Calculations on a Si atom (bonded to 1 H at 1.59 Å and 3 Si at 2.31 to 2.33 Å; bonded to the added H; 7.4 Å into the Si from the interface) at interstitial H (charge +1; 8.3 Å into the Si from the interface) in a stack of SiO2 on Si(001) (model 3) with HSE06 ΔSCF (remark: atoms' shifts narrowly missed their lab check; one small model of the interface; the frozen core made Si's shifts 12% too large in test molecules) yield a Si 2p chemical shift relative to the same atom in the absence of the defect of 1.10 eV.
Calculations on a Si atom (bonded to 1 H at 1.44 Å, 1 O at 1.61 Å and 2 C at 1.85 Å; 0.8 Å into the 3C-SiC from the interface) in a stack of SiO2 on 3C-SiC(001) with r²SCAN ΔSCF on HSE06 geometries (remark: atoms' shifts narrowly missed their lab check; one small model of the interface; the frozen core made Si's shifts 12% too large in test molecules) yield a core-level Si 2p binding-energy shift (relative to the mean line inside the 3C-SiC) of -0.01 eV.
With r²SCAN ΔSCF, we obtain for a fluorine interstitial neighboring a fluorine interstitial in 4H-carborundum (4H polytype, charge 0, atom: Si with 2 F at 1.67 to 1.86 Å and 3 C at 1.86 to 1.91 Å, 1.7 Å from the defect) (remark: such values missed their lab check; the frozen core may make Si's shifts 10 to 20% too large) a Si 2p binding energy shift with respect to the corresponding site in the pristine bulk of 1.17 eV, a Si 2p core-level shift with respect to the site-averaged pristine bulk value of 1.18 eV, an initial-state Si 2p binding-energy shift with respect to the corresponding site in the pristine crystal of 1.02 eV and a screening contribution to the Si 2p binding-energy shift with respect to the corresponding site in the pristine crystal of 0.15 eV.
Calculations on a Si atom (bonded to 2 O at 1.63 to 1.64 Å and 2 N at 1.71 to 1.75 Å; 3.9 Å from the defect's centre; 1.9 Å into the amorphous Si4O5N2 from the interface) at interstitial H (charge -1; 1.9 Å into the Si from the interface) in a stack of Si4O5N2 layer on the (001) surface of silicon with PBEsol ΔSCF on HSE06 geometries (remark: atoms' shifts narrowly missed their lab check; one small model of the interface; the frozen core made Si's shifts 12% too large in test molecules) yield a Si 2p chemical shift relative to the same atom in the absence of the defect of -0.69 eV, an initial-state contribution to the Si 2p core-level shift relative to the same atom without the defect of -0.70 eV and a Si 2p chemical shift due to final-state effects, relative to the same atom in the defect-free system of 0.01 eV.
Calculations on substitutional bismuth neighboring substitutional antimony in diamond cubic elemental silicon (charge 0, atom: Si with 3 Si at 2.33 to 2.35 Å and 1 Sb at 2.52 Å, 2.5 Å from the defect) with PBEsol ΔSCF on r²SCAN geometries (remark: such values missed their lab check; one k-point can split like atoms by about 0.3 eV; the frozen core may make Si's shifts 10 to 20% too large) yield a Si 2p binding energy shift with respect to the pristine bulk of 0.10 eV.
Calculations on a Si atom (bonded to 2 O at 1.63 to 1.64 Å and 2 Si at 2.32 to 2.37 Å; 4.1 Å from the defect's centre; 0.6 Å into the Si from the Si/SiO2 interface at the channel's upper face) at interstitial H (charge -1; 2.2 Å into the amorphous SiO2 from the Si/SiO2 interface at the channel's upper face) in a stack of HfO2/SiO2 bilayer on (001) silicon with HSE06 ΔSCF (remark: atoms' shifts narrowly missed their lab check; one small model of the interface; includes a wider rearrangement of the stack; the frozen core made Si's shifts 12% too large in test molecules) yield a Si 2p chemical shift relative to the same atom in the absence of the defect of 0.01 eV.
Calculations on a Si atom (bonded to 3 O at 1.60 to 1.65 Å and 1 Si at 2.58 Å; 1.4 Å from the defect's centre; 3.3 Å into the amorphous SiO2 from the interface) at an O vacancy (charge 0; 3.1 Å into the amorphous SiO2 from the interface) in a stack of amorphous HfO2 on amorphous SiO2 with HSE06 ΔSCF (remark: atoms' shifts narrowly missed their lab check; one small model of the interface; the frozen core made Si's shifts 12% too large in test molecules) yield a ΔBE(Si 2p) vs. the interior mean of defect-free amorphous SiO2 of -0.37 eV.